Simulation summary

K2AlInSb2 (space group P2_1/m) (SL with (m, n) = (4, 4)) was studied in HSE, where its average distance from In to its 4 nearest neighbors equals 2.913 Å and its average distance from Al to its 4 nearest neighbors equals 2.774 Å.

Within r²SCAN, Ag2AlInSe4 (space group Pm) (SL with (m, n) = (1, 1)) is found to have an average distance from In to its 4 nearest neighbors of 2.634 Å and an average distance from Al to its 4 nearest neighbors of 2.443 Å.